With r2SCAN+rVV10, we obtain for TeSe (I4/mmm) a bulk modulus B of 63 GPa.
With r²SCAN, we obtain for CrPt₄Cu₃ (I4/mmm) a bulk modulus B of 210 GPa.
With r2SCAN+U, we obtain for CuNiAlF₆ (P-31c) a bulk modulus B of 71 GPa.
Calculations on Ag₈Zn₂In (C2/m) with r²SCAN yield a bulk modulus B of 99 GPa.
Calculations on Zr₂W₃Si₄ (P2₁/c) with r²SCAN yield a bulk modulus B of 212 GPa.
Calculations on Li₅NI₂ (Immm) with r²SCAN yield a bulk modulus B of 24 GPa.
With r²SCAN, we obtain for Ti₅NbFe₄ (P4/mmm) a bulk modulus B of 187 GPa.
With r²SCAN, we obtain for CaCu₂As₂ (P4/nmm) a bulk modulus B of 88 GPa.
With r²SCAN, we obtain for Y₄Ni₄In (C2/m) a bulk modulus B of 84 GPa.
Calculations on Cu₅GaAl₂ (I4/mmm) with r²SCAN yield a bulk modulus B of 143 GPa.
Calculations on Bi₃InS₆ (P2₁/m) with r2SCAN+rVV10 yield a bulk modulus B of 36 GPa.
With r2SCAN+rVV10, we obtain for La₈GeAs₃Se₄ (R-3m) a bulk modulus B of 71 GPa.
Calculations on FeNiGa (P3m1) with r²SCAN yield a bulk modulus B of 171 GPa.
With r2SCAN+rVV10, we obtain for TiSe₂ (R-3m) a bulk modulus B of 34 GPa.
With r2SCAN+U, we obtain for cryolite-type Na₃VF₆ a bulk modulus B of 53 GPa.
With r²SCAN, we obtain for La2Ag3Zn (Cm) a bulk modulus B of 58 GPa.